DFT results

TiO2 (anatase, 8 f.u. cell, 1 Sn in place of Ti) (space group P-42m, zero stress, ideal anatase axes with a ≤ b) was studied in PBEsol on r2SCAN+rVV10 geometries (remark: not checked against measurements), where its mean Born dynamical charge of oxygen in the a direction equals -3.07 e, its mean Born effective charge Z*bb of O equals -3.07 e and its mean Born effective charge Z*cc of O equals -2.71 e. a periodic (100) heterostructure of rutile-structured TiO2 and GeO2 (stacking: 1/3 cation planes, applied stress: none, space group: P2/m, reference axes: ideal rutile cell) was studied in PBEsol on r2SCAN+rVV10 geometries (remark: not checked against measurements), where its mean Born dynamical charge of oxygen in the a direction equals -2.26 e, its mean Born effective charge Z*bb of O equals -2.27 e and its mean Born effective charge Z*cc of O equals -2.61 e. rocksalt MgO with 1 Mg replaced by Sr in a supercell of 16 formula units (stress-free, space group Im-3m, pseudocubic axes a ≤ b ≤ c) was studied in PBEsol on r2SCAN+rVV10 geometries (remark: not checked against measurements), where its mean Born dynamical charge of oxygen in the a direction equals -2.02 e, its mean Born effective charge Z*bb of O equals -2.02 e and its mean Born effective charge Z*cc of O equals -2.02 e. Within PBEsol on r2SCAN+rVV10 geometries, perovskite CaTiO3 with 2 La for Ca and 2 Ga for Ti in 8 formula units (one quasi-random cell, stress-free, space group Pm, pseudocubic axes a ≤ b ≤ c) (remark: not checked against measurements) is found to have a mean Born dynamical charge of oxygen in the a direction of -2.93 e, a mean Born effective charge Z*bb of O of -2.93 e and a mean Born effective charge Z*cc of O of -2.88 e. V/N co-substituted anatase TiO2 with 2 V on the Ti sublattice and 2 N on the O sublattice per 8 f.u. (energetically preferred among sampled configurations, mechanically free, P21 structure, axes a ≤ b of the anatase parent cell) was studied in PBEsol on r2SCAN+rVV10 geometries (remark: not checked against measurements), where its mean Born dynamical charge of oxygen in the a direction equals -3.06 e, its mean Born effective charge Z*bb of O equals -3.06 e, its mean Born effective charge Z*cc of O equals -2.95 e, its mean Born dynamical charge of nitrogen in the a direction equals -2.77 e, its mean Born effective charge Z*bb of N equals -2.77 e and its mean Born effective charge Z*cc of N equals -1.96 e. BaZrO3 with the perovskite structure (I4/mcm film in (001) orientation, strained -1% along both in-plane directions, a ≤ b in the pseudocubic basis) was studied in PBEsol on r2SCAN+rVV10 geometries (remark: not checked against measurements), where its mean Born dynamical charge of oxygen in the a direction equals -2.96 e, its mean Born effective charge Z*bb of O equals -2.96 e and its mean Born effective charge Z*cc of O equals -2.93 e. Within PBEsol on r2SCAN+rVV10 geometries, CaHfO3 with the perovskite structure (biaxially strained (110) film, ε = +2%, Pnma structure, pseudocubic axes apc ≤ bpc) (remark: not checked against measurements) is found to have a mean Born dynamical charge of oxygen in the a direction of -2.70 e, a mean Born effective charge Z*bb of O of -2.70 e and a mean Born effective charge Z*cc of O of -2.63 e. Within PBEsol on r2SCAN+rVV10 geometries, a superlattice of alternating (111) layers of perovskite SrTiO3 and LaScO3 (3/1 periodicity in cation planes, stress-free cell, space group P1, pseudocubic frame with a ≤ b ≤ c) (remark: not checked against measurements; its symmetry isn't settled) is found to have a mean Born dynamical charge of oxygen in the a direction of -2.99 e, a mean Born effective charge Z*bb of O of -3.03 e and a mean Born effective charge Z*cc of O of -3.01 e. TiO2:Gd,H (rutile, 1 Gd_Ti + 1 H_i in 8 f.u.) (lowest-energy arrangement identified, zero stress, space group P1, ideal rutile cell setting with a ≤ b) was studied in PBEsol on r2SCAN+rVV10 geometries (remark: not checked against measurements), where its mean Born dynamical charge of oxygen in the a direction equals -2.76 e, its mean Born effective charge Z*bb of O equals -2.76 e, its mean Born effective charge Z*cc of O equals -3.23 e, its mean Born dynamical charge of hydrogen in the a direction equals 0.88 e, its mean Born effective charge Z*bb of H equals 0.44 e and its mean Born effective charge Z*cc of H equals 0.34 e. Within PBEsol on r2SCAN+rVV10 geometries, perovskite LaAlO3 ((111) film at +2% biaxial strain, space group R-3c, pseudocubic axes a ≤ b ≤ c) (remark: not checked against measurements) is found to have a mean Born dynamical charge of oxygen in the a direction of -2.45 e, a mean Born effective charge Z*bb of O of -2.45 e and a mean Born effective charge Z*cc of O of -2.45 e. Within PBEsol on r2SCAN+rVV10 geometries, anatase-phase TiO2 with 1 Ba substituted for Ti and 2 H inserted interstitially in a cell of 16 formula units (energetically preferred among sampled configurations, mechanically free, C2 structure, axes a ≤ b of the anatase parent cell) (remark: not checked against measurements) is found to have a mean Born dynamical charge of oxygen in the a direction of -3.02 e, a mean Born effective charge Z*bb of O of -3.02 e, a mean Born effective charge Z*cc of O of -2.70 e, a mean Born dynamical charge of hydrogen in the a direction of 0.53 e, a mean Born effective charge Z*bb of H of 0.53 e and a mean Born effective charge Z*cc of H of 0.36 e. TiO2 in the rutile structure with Zr occupying 1 of the Ti sites in 8 formula units ((001) film, +2% epitaxial strain, C2 phase, parent rutile axes a ≤ b) was studied in PBEsol on r2SCAN+rVV10 geometries (remark: not checked against measurements), where its mean Born dynamical charge of oxygen in the a direction equals -2.82 e, its mean Born effective charge Z*bb of O equals -2.82 e and its mean Born effective charge Z*cc of O equals -3.66 e. perovskite-type CaTiO3 co-doped on the Ti sublattice with 1 Y and 1 Nb per 8 formula units (lowest-energy configuration found, zero stress, space group P1, pseudocubic axes with a ≤ b ≤ c) was studied in PBEsol on r2SCAN+rVV10 geometries (remark: not checked against measurements), where its mean Born dynamical charge of oxygen in the a direction equals -2.92 e, its mean Born effective charge Z*bb of O equals -2.90 e and its mean Born effective charge Z*cc of O equals -2.80 e. Within PBEsol on r2SCAN+rVV10 geometries, a periodic (100) heterostructure of rutile-structured TiO2 and HfO2 (1 and 1 cation planes in turn, stress-free, space group Cmm2, the ideal rutile cell's axes) (remark: not checked against measurements) is found to have a mean Born dynamical charge of oxygen in the a direction of -2.85 e, a mean Born effective charge Z*bb of O of -2.85 e and a mean Born effective charge Z*cc of O of -3.06 e. anatase TiO2 with 2 Pb for Ti and 2 O vacancies in 8 formula units (lowest arrangement found, stress-free, space group P-1, the ideal anatase cell's axes a ≤ b) was studied in PBEsol (remark: not checked against measurements; the anatase cell is probably only metastable), where its mean Born dynamical charge of oxygen in the a direction equals -2.73 e, its mean Born effective charge Z*bb of O equals -2.47 e and its mean Born effective charge Z*cc of O equals -2.86 e. a (110) superlattice of rock-salt MgO and BeO (4 and 2 cation planes in turn, stress-free, space group P21, pseudocubic axes a ≤ b) was studied in PBEsol on r2SCAN+rVV10 geometries (remark: not checked against measurements), where its mean Born dynamical charge of oxygen in the a direction equals -1.86 e, its mean Born effective charge Z*bb of O equals -1.94 e and its mean Born effective charge Z*cc of O equals -1.94 e. GdScO3 with the perovskite structure ((001) film at +3% biaxial strain, space group Cc, pseudocubic axes a ≤ b) was studied in PBEsol on r2SCAN+rVV10 geometries (remark: not checked against measurements), where its mean Born dynamical charge of oxygen in the a direction equals -2.61 e, its mean Born effective charge Z*bb of O equals -2.61 e and its mean Born effective charge Z*cc of O equals -2.63 e. Within PBEsol on r2SCAN+rVV10 geometries, SrTiO3 with the perovskite structure (I4cm film in (001) orientation, strained -0.5% along both in-plane directions, a ≤ b in the pseudocubic basis) (remark: not checked against measurements) is found to have a mean Born dynamical charge of oxygen in the a direction of -3.26 e, a mean Born effective charge Z*bb of O of -3.26 e and a mean Born effective charge Z*cc of O of -3.18 e. Within PBEsol on r2SCAN+rVV10 geometries, a periodic (001) heterostructure of rutile-structured TiO2 and SnO2 (period: 2 + 2 cation planes, stress: 0, space group: P-421m, axes: ideal rutile, a ≤ b) (remark: not checked against measurements) is found to have a mean Born dynamical charge of oxygen in the a direction of -2.64 e, a mean Born effective charge Z*bb of O of -2.64 e and a mean Born effective charge Z*cc of O of -2.93 e. anatase-phase TiO2 with 1 Ti replaced by Mg and 2 O replaced by F in a cell of 8 formula units (minimum-energy configuration among those tried, stress σ = 0, SG Cm, ideal anatase axes a ≤ b) was studied in PBEsol on r2SCAN+rVV10 geometries (remark: not checked against measurements), where its mean Born dynamical charge of oxygen in the a direction equals -3.09 e, its mean Born effective charge Z*bb of O equals -2.74 e, its mean Born effective charge Z*cc of O equals -2.64 e, its mean Born dynamical charge of fluorine in the a direction equals -1.41 e, its mean Born effective charge Z*bb of F equals -1.92 e and its mean Born effective charge Z*cc of F equals -1.34 e. TiO2 in the rutile structure with Ge occupying 1 of the Ti sites in 8 formula units ((101) film coherently strained to RuO2, space group P-1, ideal rutile axes) was studied in PBEsol on r2SCAN+rVV10 geometries (remark: not checked against measurements), where its mean Born dynamical charge of oxygen in the a direction equals -3.05 e, its mean Born effective charge Z*bb of O equals -2.93 e and its mean Born effective charge Z*cc of O equals -3.55 e. anatase-phase TiO2 with 1 Ca substituted for Ti and 1 O atom removed in a cell of 8 formula units (minimum-energy configuration among those tried, stress σ = 0, SG Cm, ideal anatase axes a ≤ b) was studied in PBEsol on r2SCAN+rVV10 geometries (remark: not checked against measurements; the anatase cell is probably only metastable), where its mean Born dynamical charge of oxygen in the a direction equals -3.09 e, its mean Born effective charge Z*bb of O equals -2.63 e and its mean Born effective charge Z*cc of O equals -2.74 e. a (001) superlattice of anatase TiO2 and HfO2 (3 and 1 cation planes in turn, stress-free, space group C2, the ideal anatase cell's axes a ≤ b) was studied in PBEsol on r2SCAN+rVV10 geometries (remark: not checked against measurements; its symmetry isn't settled), where its mean Born dynamical charge of oxygen in the a direction equals -3.06 e, its mean Born effective charge Z*bb of O equals -3.06 e and its mean Born effective charge Z*cc of O equals -2.72 e. Within PBEsol on r2SCAN+rVV10 geometries, RP-phase Sr3Hf2O7 (fully relaxed, space group Cmc2_1, axes of the ideal Ruddlesden-Popper cell with a ≤ b) (remark: not checked against measurements) is found to have a mean Born dynamical charge of oxygen in the a direction of -2.65 e, a mean Born effective charge Z*bb of O of -2.65 e and a mean Born effective charge Z*cc of O of -2.61 e. Ruddlesden-Popper Sr4Ti3O10 ((001) film at -2% biaxial strain, space group Cmce, the ideal Ruddlesden-Popper cell's axes a ≤ b) was studied in PBEsol on r2SCAN+rVV10 geometries (remark: not checked against measurements), where its mean Born dynamical charge of oxygen in the a direction equals -3.18 e, its mean Born effective charge Z*bb of O equals -3.18 e and its mean Born effective charge Z*cc of O equals -2.84 e. La/Al co-doped SrTiO3 perovskite (4 La replacing Sr and 4 Al replacing Ti per 8 f.u.) (single SQS, fully relaxed, space group Cc, pseudocubic a ≤ b ≤ c) was studied in PBEsol on r2SCAN+rVV10 geometries (remark: not checked against measurements), where its mean Born dynamical charge of oxygen in the a direction equals -2.70 e, its mean Born effective charge Z*bb of O equals -2.76 e and its mean Born effective charge Z*cc of O equals -2.76 e. Within PBEsol on r2SCAN+rVV10 geometries, rutile TiO2 with 1 Mg_Ti and 1 V_O per 8-f.u. cell (most stable candidate in the search, 0% biaxially strained (001) layer with Cm symmetry, rutile prototype axes with b ≥ a) (remark: not checked against measurements) is found to have a mean Born dynamical charge of oxygen in the a direction of -2.72 e, a mean Born effective charge Z*bb of O of -2.72 e and a mean Born effective charge Z*cc of O of -3.15 e. perovskite CaTiO3 with 1 Mg for Ti and 2 Ta for Ti in 8 formula units (lowest arrangement found, stress-free, space group P1, pseudocubic axes a ≤ b ≤ c) was studied in PBEsol on r2SCAN+rVV10 geometries (remark: not checked against measurements), where its mean Born dynamical charge of oxygen in the a direction equals -2.87 e, its mean Born effective charge Z*bb of O equals -2.88 e and its mean Born effective charge Z*cc of O equals -2.82 e. rocksalt MgO with 4 Mg replaced by Be in a supercell of 16 formula units (one quasi-random cell, (001) film clamped to the lattice of NbN, space group P1, pseudocubic axes a ≤ b) was studied in PBEsol on r2SCAN+rVV10 geometries (remark: not checked against measurements; the rock-salt cell is far from its ideal form), where its mean Born dynamical charge of oxygen in the a direction equals -1.93 e, its mean Born effective charge Z*bb of O equals -1.94 e and its mean Born effective charge Z*cc of O equals -1.92 e. rutile TiO2 codoped with 1 P_Ti and 1 N_O per 8 f.u. (lowest-energy arrangement identified, zero stress, space group P1, ideal rutile cell setting with a ≤ b) was studied in PBEsol on r2SCAN+rVV10 geometries (remark: not checked against measurements), where its mean Born dynamical charge of oxygen in the a direction equals -2.57 e, its mean Born effective charge Z*bb of O equals -2.73 e, its mean Born effective charge Z*cc of O equals -3.45 e, its mean Born dynamical charge of nitrogen in the a direction equals -2.83 e, its mean Born effective charge Z*bb of N equals -3.57 e and its mean Born effective charge Z*cc of N equals -2.97 e. Within PBEsol on r2SCAN+rVV10 geometries, RP-phase Ba2TiO4 ((001) film at +2% biaxial strain, space group Cmcm, the ideal Ruddlesden-Popper cell's axes a ≤ b) (remark: not checked against measurements) is found to have a mean Born dynamical charge of oxygen in the a direction of -2.74 e, a mean Born effective charge Z*bb of O of -2.74 e and a mean Born effective charge Z*cc of O of -2.71 e. rutile TiO2 with 2 Y_Ti and 1 V_O per 8-f.u. cell ((110) layer lattice-matched by strain to RuO2, lowest in energy of the arrangements tried, Cm space group, parent rutile cell axes with a ≤ b) was studied in PBEsol on r2SCAN+rVV10 geometries (remark: not checked against measurements; the rutile cell is partly reconstructed; for one orientation of the dopants), where its mean Born dynamical charge of oxygen in the a direction equals -2.43 e, its mean Born effective charge Z*bb of O equals -2.64 e and its mean Born effective charge Z*cc of O equals -2.91 e.